We ran transition-state theory on RPBE with r2SCAN+rVV10's prefactor on an isolated Al adatom at the B-type step (triangular microfacet) on Os(0001) (remark: the same calculation in r2SCAN+rVV10 missed its lab check on barriers) and found that its jump rate per path parallel to the step at its foot, 25 °C is 2e+09 s⁻¹, its jump rate per path parallel to the step at its foot, 100 °C is 8.6e+09 s⁻¹, its jump rate per path parallel to the step at its foot, 250 °C is 4.5e+10 s⁻¹ and its jump rate per path parallel to the step at its foot, 400 °C is 1.1e+11 s⁻¹.
We ran r²SCAN on scandium-site hafnium (HfSc) in AlSc (space group No. 221) (chemical potentials bounded by the elemental phases or spontaneous vacancy formation, competing compounds not considered) (remark: not checked against measurements) and found that its Hf impurity formation energy in the Sc-rich limit, referenced to bulk Hf is 0.50 eV and its Hf impurity formation energy in the Al-rich limit, referenced to bulk Hf is -0.48 eV.
We ran optB88-vdW on rev-vdW-DF2 geometries on an ordered monolayer of the alkyne C10H18 (R-C≡CH → RCC* + ½ H2, R = octyl) on pristine Ag(111) (packing density 3.97 molecules/nm², 2 per supercell) (remark: not checked against measurements; noisy by about 0.05 eV) and found that its work function Φ of the uncoated substrate is 4.81 eV.
When a surface O atom (bonded to 4 La; 0.8 Å below the adsorbate-free surface's top heavy atom) beside intact adsorbed HfCl4 on clean hexagonal La$_2$O$_3$(0001) (surface concentration Γ = 0.83 nm⁻²) is calculated with r2SCAN ΔSCF on r2SCAN+rVV10 geometries (remark: its lab check passed, but had no case like this; a little less sure, as it converged slowly), the O 1s binding energy (referenced to the vacuum level of the adsorbate-free surface, calibrated to one measured line) is 533.05 eV.